Relaxed structures from a DFT study of Ge on Ga's site next to Mg on Ga's site in GaN (P63mc)

They can include metastable forms and reference structures, such as a clean host or a free molecule. Learned potentials proposed many of the starting structures, and made any amorphous part.

A periodic cell (Ga76GeMgN78), relaxed in HSE06:
156
Lattice="11.1469 -2.7582 5.178 -1.5924 -8.2745 10.356 6.3697 -5.5163 -10.356" pbc="T T T"
N 7.959 -6.436 -8.403
Ga 6.367 -7.354 -7.766
N 6.372 -7.352 -5.811
N 9.552 -7.353 -5.813
N 12.73 -7.366 -5.814
N 4.779 -4.591 -5.817
Ga 6.366 -9.196 -5.18
Ga 4.78 -6.43 -5.18
Ga 7.961 -6.434 -5.179
Ga 11.147 -6.435 -5.178
N 6.37 -9.194 -3.225
N 9.554 -9.19 -3.228
N 12.739 -9.196 -3.223
N 15.923 -9.195 -3.227
N 4.778 -6.432 -3.218
N 7.96 -6.431 -3.218
N 11.147 -6.437 -3.225
N 3.189 -3.678 -3.219
N 6.368 -3.683 -3.239
Ga 4.773 -10.115 -2.596
Ga 7.963 -10.114 -2.592
Ga 11.145 -10.112 -2.585
Ga 14.333 -10.115 -2.584
Ga 6.369 -7.359 -2.593
Ga 9.556 -7.353 -2.592
Ga 12.741 -7.355 -2.591
Ga 15.921 -7.354 -2.596
Ga 4.782 -4.595 -2.61
Ga 7.957 -4.59 -2.612
N 6.373 -12.87 -0.636
N 4.776 -10.112 -0.637
N 7.963 -10.115 -0.638
N 11.132 -10.089 -0.636
N 14.342 -10.095 -0.634
N 6.369 -7.359 -0.637
N 12.741 -7.354 -0.636
N 3.189 -7.347 -0.637
N 9.542 -7.337 -0.637
N 4.821 -4.588 -0.615
N 7.898 -4.563 -0.618
N 11.141 -4.614 -0.636
N 3.166 -1.839 -0.638
Ga 4.779 -11.951 0.001
Ga 7.97 -11.958 -0.003
Ga 11.161 -11.94 -0.007
Ga 14.319 -11.948 -0.009
Ga 3.184 -9.194 0
Ga 6.369 -9.204 -0.002
Ga 9.547 -9.185 0
Ga 12.739 -9.196 -0.005
Ga 4.78 -6.461 0.008
Ga 7.951 -6.444 0.006
Ga 11.149 -6.44 0.001
Ga 14.332 -6.435 -0.003
Ga 3.172 -3.664 0.004
Ge 6.352 -3.673 -0.013
Ga 1.58 -0.915 0
N 3.185 -3.676 1.95
N 6.363 -3.68 1.878
N 9.549 -14.713 1.953
N 7.963 -11.952 1.951
N 4.779 -11.949 1.956
N 11.145 -11.947 1.953
N 14.332 -11.949 1.953
N 3.186 -9.193 1.955
N 6.37 -9.193 1.951
N 9.55 -9.19 1.953
N 12.739 -9.193 1.951
N 1.595 -6.435 1.951
N 4.779 -6.438 1.953
N 7.958 -6.434 1.951
N 11.149 -6.437 1.954
N 9.554 -3.678 1.951
Ga 6.371 -12.87 2.586
Ga 9.559 -12.867 2.585
Ga 12.739 -12.881 2.589
Ga 4.778 -10.111 2.591
Ga 7.961 -10.114 2.59
Ga 11.146 -10.114 2.585
Ga 14.328 -10.118 2.583
Ga 3.18 -7.358 2.591
Ga 6.371 -7.361 2.595
Ga 9.558 -7.355 2.588
Ga 12.739 -7.358 2.585
Ga 1.588 -4.598 2.59
Ga 4.763 -4.604 2.584
Ga 7.976 -4.599 2.58
Ga 11.146 -4.595 2.587
Ga 3.181 -1.834 2.592
Ga 6.382 -1.81 2.589
N 6.372 -12.871 4.539
N 9.556 -12.872 4.54
N 1.591 -10.114 4.541
N 4.78 -10.108 4.544
N 7.961 -10.112 4.544
N 11.148 -10.109 4.539
N 3.192 -7.354 4.54
N 6.374 -7.356 4.543
N 9.558 -7.351 4.536
N 12.751 -7.356 4.54
N 1.597 -4.595 4.541
N 4.782 -4.592 4.526
N 7.954 -4.59 4.524
N 11.142 -4.598 4.54
N 14.34 -15.633 4.554
N 12.739 -12.859 4.554
Ga 12.74 -14.709 5.162
Ga 7.964 -11.952 5.175
Ga 4.779 -11.949 5.162
Ga 11.147 -11.948 5.18
Ga 3.184 -9.192 5.176
Ga 6.372 -9.193 5.194
Ga 9.556 -9.191 5.175
Ga 12.737 -9.196 5.179
Ga 1.6 -6.435 5.179
Ga 4.781 -6.434 5.174
Ga 7.965 -6.432 5.174
Ga 11.149 -6.435 5.177
Ga 3.186 -3.675 5.176
Ga 6.368 -3.677 5.185
Ga 9.552 -3.676 5.177
N 12.737 -14.71 7.124
N 7.957 -11.96 7.128
N 11.142 -11.95 7.135
N 3.183 -9.194 7.131
N 6.366 -9.194 7.149
N 9.56 -9.189 7.12
N 1.595 -6.436 7.133
N 4.772 -6.428 7.118
N 7.969 -6.429 7.117
N 11.15 -6.434 7.129
Ga 9.552 -12.872 7.768
Ga 12.736 -12.872 7.763
Ga 1.588 -10.108 7.764
Ga 4.77 -10.123 7.759
Ga 7.976 -10.115 7.78
Ga 11.145 -10.11 7.77
Ga -0.002 -7.352 7.764
Ga 3.19 -7.353 7.765
Ga 9.552 -7.354 7.766
Ga 6.37 -7.335 7.779
N 4.698 -10.223 9.712
N 8.037 -10.153 9.691
N 11.169 -10.112 9.72
N 3.194 -7.368 9.719
N 9.556 -7.352 9.718
N 6.365 -7.267 9.69
Ga 11.142 -11.949 10.349
Mg 6.381 -9.184 10.342
Ga 9.557 -9.203 10.347
Ga 7.983 -11.925 10.355
Ga 3.169 -9.204 10.358
N 11.144 -11.952 12.305
N 9.557 -9.194 12.309
N 6.369 -9.194 12.383
Ga 7.952 -10.1 12.948

A periodic cell (Ga76GeMgN78), relaxed in DD-r2SCAN (18.4% exact exchange):
156
Lattice="11.0986 -2.7462 5.1569 -1.5855 -8.2385 10.3138 6.342 -5.4924 -10.3138" pbc="T T T"
N 7.924 -6.408 -8.369
Ga 6.339 -7.323 -7.733
N 6.344 -7.321 -5.787
N 9.51 -7.322 -5.789
N 12.674 -7.334 -5.789
N 4.757 -4.572 -5.793
Ga 6.338 -9.157 -5.158
Ga 4.758 -6.403 -5.158
Ga 7.926 -6.407 -5.157
Ga 11.098 -6.408 -5.156
N 6.342 -9.154 -3.212
N 9.512 -9.151 -3.215
N 12.683 -9.157 -3.209
N 15.853 -9.156 -3.213
N 4.757 -6.405 -3.205
N 7.925 -6.404 -3.205
N 11.098 -6.41 -3.212
N 3.174 -3.663 -3.205
N 6.339 -3.668 -3.226
Ga 4.752 -10.072 -2.584
Ga 7.928 -10.071 -2.581
Ga 11.096 -10.069 -2.574
Ga 14.27 -10.072 -2.572
Ga 6.34 -7.328 -2.581
Ga 9.514 -7.322 -2.581
Ga 12.685 -7.324 -2.579
Ga 15.852 -7.323 -2.585
Ga 4.76 -4.576 -2.599
Ga 7.922 -4.571 -2.6
N 6.344 -12.815 -0.633
N 4.755 -10.068 -0.634
N 7.928 -10.072 -0.635
N 14.28 -10.052 -0.631
N 11.083 -10.046 -0.633
N 3.174 -7.316 -0.634
N 6.341 -7.327 -0.634
N 9.5 -7.306 -0.634
N 12.685 -7.323 -0.633
N 4.799 -4.57 -0.613
N 11.092 -4.595 -0.633
N 7.863 -4.545 -0.615
N 3.151 -1.832 -0.635
Ga 4.757 -11.9 0.002
Ga 7.935 -11.906 -0.002
Ga 11.111 -11.889 -0.006
Ga 14.257 -11.896 -0.008
Ga 6.341 -9.165 -0.001
Ga 12.684 -9.157 -0.004
Ga 9.505 -9.146 0.001
Ga 4.758 -6.434 0.008
Ga 7.916 -6.417 0.006
Ga 11.101 -6.413 0.002
Ga 14.269 -6.408 -0.003
Ge 6.324 -3.658 -0.011
Ga 3.158 -3.649 0.004
Ga 1.572 -0.912 0
N 9.507 -14.65 1.945
N 4.757 -11.898 1.949
N 7.928 -11.901 1.944
N 11.096 -11.896 1.946
N 14.27 -11.897 1.946
N 3.171 -9.154 1.947
N 6.342 -9.154 1.943
N 9.508 -9.15 1.946
N 12.683 -9.154 1.944
N 1.587 -6.407 1.944
N 4.758 -6.411 1.945
N 7.923 -6.406 1.943
N 11.1 -6.41 1.946
N 3.171 -3.661 1.942
N 6.335 -3.665 1.872
N 9.512 -3.663 1.943
Ga 6.343 -12.815 2.576
Ga 9.517 -12.812 2.575
Ga 12.683 -12.826 2.579
Ga 4.756 -10.068 2.581
Ga 7.926 -10.071 2.581
Ga 11.097 -10.071 2.576
Ga 14.266 -10.074 2.574
Ga 3.166 -7.327 2.582
Ga 6.343 -7.33 2.585
Ga 9.515 -7.324 2.578
Ga 12.683 -7.327 2.576
Ga 1.581 -4.579 2.581
Ga 4.741 -4.585 2.575
Ga 7.941 -4.579 2.571
Ga 11.098 -4.576 2.577
Ga 3.167 -1.827 2.583
Ga 6.354 -1.803 2.579
N 14.278 -15.566 4.536
N 6.344 -12.816 4.521
N 9.514 -12.817 4.522
N 12.683 -12.804 4.536
N 1.584 -10.07 4.523
N 4.759 -10.065 4.526
N 7.926 -10.068 4.526
N 11.099 -10.066 4.521
N 3.178 -7.322 4.522
N 6.346 -7.324 4.524
N 9.516 -7.32 4.518
N 12.695 -7.325 4.522
N 1.589 -4.576 4.523
N 4.761 -4.573 4.508
N 7.919 -4.571 4.507
N 11.093 -4.579 4.522
Ga 12.684 -14.646 5.142
Ga 4.758 -11.898 5.142
Ga 7.929 -11.901 5.155
Ga 11.098 -11.897 5.16
Ga 14.268 -11.901 5.158
Ga 3.169 -9.153 5.155
Ga 6.344 -9.153 5.173
Ga 9.514 -9.151 5.155
Ga 12.681 -9.157 5.158
Ga 1.593 -6.408 5.159
Ga 4.76 -6.407 5.154
Ga 7.93 -6.405 5.153
Ga 11.1 -6.408 5.157
Ga 3.171 -3.66 5.156
Ga 6.34 -3.662 5.165
Ga 9.51 -3.66 5.157
N 12.681 -14.647 7.096
N 7.922 -11.908 7.099
N 11.093 -11.898 7.106
N 3.169 -9.155 7.102
N 6.338 -9.155 7.12
N 9.518 -9.149 7.091
N 1.588 -6.409 7.104
N 4.75 -6.4 7.089
N 7.934 -6.402 7.088
N 11.101 -6.407 7.1
Ga 9.511 -12.817 7.737
Ga 12.681 -12.817 7.732
Ga 1.581 -10.065 7.734
Ga 4.749 -10.079 7.728
Ga 7.941 -10.072 7.749
Ga 11.096 -10.066 7.739
Ga -0.002 -7.321 7.733
Ga 3.176 -7.322 7.734
Ga 6.342 -7.304 7.748
Ga 9.51 -7.323 7.736
N 6.337 -7.234 9.65
N 4.676 -10.18 9.672
N 8.003 -10.111 9.651
N 11.12 -10.068 9.681
N 3.179 -7.336 9.68
N 9.515 -7.321 9.679
Ga 7.948 -11.875 10.314
Ga 11.094 -11.898 10.308
Ga 3.154 -9.164 10.316
Ga 9.515 -9.163 10.306
Mg 6.353 -9.145 10.299
N 11.095 -11.901 12.255
N 6.34 -9.155 12.333
N 9.516 -9.155 12.259
Ga 7.917 -10.057 12.896

A periodic cell (Ga76GeMgN78), relaxed in r2SCAN:
156
Lattice="11.1433 -2.7573 5.1844 -1.5919 -8.2718 10.3687 6.3676 -5.5145 -10.3687" pbc="T T T"
N 7.956 -6.434 -8.414
Ga 6.364 -7.353 -7.774
N 6.369 -7.351 -5.819
N 9.549 -7.351 -5.821
N 12.726 -7.364 -5.821
N 4.777 -4.591 -5.825
Ga 6.363 -9.194 -5.185
Ga 4.778 -6.429 -5.185
Ga 7.958 -6.433 -5.184
Ga 11.142 -6.434 -5.183
N 6.368 -9.192 -3.23
N 9.55 -9.188 -3.233
N 12.734 -9.194 -3.228
N 15.917 -9.192 -3.231
N 4.776 -6.431 -3.223
N 7.957 -6.43 -3.223
N 11.143 -6.436 -3.23
N 3.187 -3.678 -3.224
N 6.365 -3.682 -3.244
Ga 4.771 -10.113 -2.597
Ga 7.959 -10.111 -2.593
Ga 11.14 -10.11 -2.587
Ga 14.328 -10.112 -2.585
Ga 6.366 -7.358 -2.594
Ga 9.552 -7.352 -2.593
Ga 12.736 -7.354 -2.592
Ga 15.916 -7.352 -2.598
Ga 4.779 -4.595 -2.612
Ga 7.954 -4.59 -2.614
N 6.37 -12.866 -0.637
N 4.774 -10.109 -0.639
N 7.96 -10.113 -0.639
N 11.127 -10.086 -0.637
N 14.338 -10.093 -0.635
N 6.367 -7.357 -0.638
N 12.736 -7.353 -0.637
N 3.186 -7.346 -0.638
N 9.538 -7.335 -0.638
N 4.815 -4.59 -0.618
N 7.898 -4.564 -0.621
N 11.137 -4.614 -0.637
N 3.164 -1.838 -0.639
Ga 7.967 -11.954 -0.001
Ga 4.777 -11.948 0.003
Ga 11.157 -11.937 -0.005
Ga 14.314 -11.944 -0.008
Ga 6.367 -9.203 0
Ga 9.543 -9.183 0.002
Ga 12.735 -9.194 -0.003
Ga 4.777 -6.461 0.01
Ga 7.948 -6.443 0.008
Ga 11.146 -6.439 0.002
Ga 14.327 -6.433 -0.002
Ga 3.169 -3.663 0.005
Ge 6.349 -3.671 -0.011
Ga 1.578 -0.915 0.001
N 6.361 -3.679 1.884
N 9.546 -14.708 1.954
N 4.777 -11.946 1.958
N 7.96 -11.948 1.953
N 11.141 -11.944 1.955
N 14.327 -11.946 1.955
N 3.184 -9.191 1.957
N 6.367 -9.191 1.953
N 9.547 -9.188 1.955
N 12.734 -9.191 1.953
N 1.593 -6.433 1.953
N 4.777 -6.437 1.955
N 7.956 -6.433 1.953
N 11.144 -6.436 1.955
N 3.183 -3.675 1.952
N 9.55 -3.677 1.953
Ga 6.368 -12.867 2.591
Ga 9.556 -12.864 2.59
Ga 12.735 -12.878 2.594
Ga 4.776 -10.109 2.596
Ga 7.958 -10.111 2.596
Ga 11.142 -10.112 2.59
Ga 14.323 -10.115 2.588
Ga 3.179 -7.357 2.597
Ga 6.368 -7.36 2.6
Ga 9.554 -7.354 2.593
Ga 12.734 -7.357 2.59
Ga 1.587 -4.597 2.595
Ga 4.76 -4.604 2.59
Ga 7.974 -4.598 2.585
Ga 11.142 -4.595 2.592
Ga 3.18 -1.834 2.597
Ga 6.38 -1.809 2.595
N 6.369 -12.868 4.544
N 9.553 -12.868 4.545
N 1.59 -10.111 4.546
N 4.778 -10.105 4.549
N 7.958 -10.109 4.549
N 11.144 -10.107 4.544
N 3.191 -7.352 4.545
N 6.372 -7.354 4.548
N 12.746 -7.355 4.545
N 9.555 -7.349 4.541
N 1.595 -4.594 4.547
N 4.78 -4.592 4.532
N 7.951 -4.589 4.53
N 11.137 -4.598 4.545
N 14.335 -15.628 4.559
N 12.734 -12.856 4.559
Ga 12.735 -14.705 5.171
Ga 4.777 -11.946 5.169
Ga 7.961 -11.949 5.183
Ga 11.142 -11.945 5.188
Ga 14.325 -11.95 5.187
Ga 3.182 -9.19 5.184
Ga 6.369 -9.19 5.202
Ga 9.552 -9.189 5.184
Ga 12.732 -9.194 5.187
Ga 1.599 -6.434 5.188
Ga 4.779 -6.433 5.183
Ga 7.962 -6.43 5.182
Ga 11.144 -6.433 5.186
Ga 3.184 -3.675 5.184
Ga 6.365 -3.676 5.193
Ga 9.548 -3.675 5.185
N 12.732 -14.706 7.133
N 7.955 -11.956 7.135
N 11.138 -11.946 7.143
N 3.181 -9.192 7.139
N 9.557 -9.186 7.128
N 1.594 -6.435 7.141
N 4.769 -6.426 7.126
N 7.966 -6.428 7.125
N 11.145 -6.433 7.137
N 6.364 -9.191 7.158
Ga 9.549 -12.869 7.779
Ga 12.732 -12.869 7.774
Ga 1.587 -10.105 7.776
Ga 4.768 -10.12 7.769
Ga 7.974 -10.113 7.792
Ga 11.141 -10.107 7.782
Ga -0.003 -7.35 7.775
Ga 3.189 -7.351 7.776
Ga 9.548 -7.353 7.778
Ga 6.368 -7.333 7.791
N 4.697 -10.217 9.722
N 8.034 -10.15 9.702
N 11.165 -10.109 9.732
N 3.193 -7.366 9.731
N 9.553 -7.351 9.729
N 6.362 -7.265 9.701
Ga 7.981 -11.922 10.37
Ga 11.138 -11.946 10.364
Ga 3.166 -9.201 10.372
Mg 6.379 -9.181 10.355
Ga 9.553 -9.201 10.362
N 11.14 -11.949 12.319
N 9.554 -9.192 12.323
N 6.366 -9.191 12.396
Ga 7.949 -10.097 12.966
